compound & space group & system & method & result \\
\hline
gadolinium manganite (GdMnO₃) & Pnma & (100) face & the study of adsorption in HSE06 (starting from r2SCAN's structures) & E_ads of H₂O (HSE06) -0.94 eV; E_ads of NH₃ (HSE06) -0.95 eV; ΔE_ad(H₂O) − ΔE_ad(NH₃) from hybrid DFT (HSE06) 0.00 eV \\
HfGe₂O₆ & P4₂/mnm & (101) face & the study of adsorption in HSE06 (starting from r2SCAN's structures) & E_ads of H₂O (HSE06) -0.60 eV \\
rhombohedral yttrium oxyfluoride & R3̄m & (0001) face & the study of adsorption in HSE06 (starting from r2SCAN's structures) & E_ads of H₂O (HSE06) -0.49 eV; E_ads of NH₃ (HSE06) -0.50 eV; ΔE_ad(H₂O) − ΔE_ad(NH₃) from hybrid DFT (HSE06) 0.02 eV \\
GaSiO₃ & P3̄1m & (101̄1) face & the study of adsorption in HSE06 (starting from r2SCAN's structures) & E_ads of H₂O (HSE06) -1.23 eV; E_ads of NH₃ (HSE06) -1.49 eV; ΔE_ad(H₂O) − ΔE_ad(NH₃) from hybrid DFT (HSE06) 0.26 eV \\
alpha-magnesium pyrovanadate & - & (010) face & the study of adsorption in HSE06 (starting from r2SCAN's structures) & E_ads of H₂O (HSE06) -0.86 eV; E_ads of NH₃ (HSE06) -0.93 eV; ΔE_ad(H₂O) − ΔE_ad(NH₃) from hybrid DFT (HSE06) 0.06 eV \\
scheelite zirconium germanate & - & (001) face & the study of adsorption in HSE06 (starting from r2SCAN's structures) & E_ads of H₂O (HSE06) -0.81 eV; E_ads of NH₃ (HSE06) -0.89 eV; ΔE_ad(H₂O) − ΔE_ad(NH₃) from hybrid DFT (HSE06) 0.08 eV \\
barium manganate(V) (Ba₃Mn₂O₈) & R3̄m & (0001) face & the study of adsorption in HSE06 (starting from r2SCAN's structures) & E_ads of H₂O (HSE06) -0.73 eV; E_ads of NH₃ (HSE06) -0.49 eV; ΔE_ad(H₂O) − ΔE_ad(NH₃) from hybrid DFT (HSE06) -0.24 eV \\
Ruddlesden–Popper Sr₃Ti₂O₇ & - & (001) face & the study of adsorption in HSE06 (starting from r2SCAN's structures) & E_ads of H₂O (HSE06) -0.78 eV \\
calcite-type gallium borate & - & (101̄4) face, slab: large & the study of adsorption in HSE06 (starting from r2SCAN's structures) & E_ads of H₂O (HSE06) -1.04 eV; E_ads of NH₃ (HSE06) -1.33 eV; ΔE_ad(H₂O) − ΔE_ad(NH₃) from hybrid DFT (HSE06) 0.29 eV \\
ZnBeTe2 & I-42d & (110) surface, slab: large & the study of adsorption in HSE06 (starting from r2SCAN+rVV10's structures) & E_ads of H₂O (HSE06) -1.01 eV \\
scheelite-type praseodymium arsenate & - & (001) face & the study of adsorption in HSE06 (starting from r2SCAN's structures) & E_ads of H₂O (HSE06) -0.95 eV \\
tetragonal strontium nickel tungstate & - & (101) face & the study of adsorption in HSE06 (starting from r2SCAN's structures) & E_ads of H₂O (HSE06) -0.74 eV; E_ads of NH₃ (HSE06) -0.73 eV; ΔE_ad(H₂O) − ΔE_ad(NH₃) from hybrid DFT (HSE06) -0.01 eV \\
Zn₂InGaO₅ & P6₃/mmc & (101̄0) face & the study of adsorption in HSE06 (starting from r2SCAN's structures) & E_ads of H₂O (HSE06) -1.00 eV; E_ads of NH₃ (HSE06) -1.10 eV; ΔE_ad(H₂O) − ΔE_ad(NH₃) from hybrid DFT (HSE06) 0.10 eV \\